| formula | system | method | remark | +1/0 trap level above the valence band edge of amorphous InGaZn4O7 [eV] | E_C − E_t (+1/0, a-InGaZn4O7) [eV] | +1/0 trap level above the valence band edge of amorphous HfO2 [eV] | E_C − E_t (+1/0, a-HfO2) [eV] |
|---|---|---|---|---|---|---|---|
| Ga_Hf near the a-HfO2/a-InGaZn4O7 interface | site in the amorphous HfO2 film, 6.0 Å off interface 2, CN = 6 (O) | HSE06 | one site in one model; a metastable level; involves a charge at which the stack's own anions bond to each other; a charge may be bound only by the small cell; this method missed its lab check | 2.21 | 0.26 | 2.06 | 3.50 |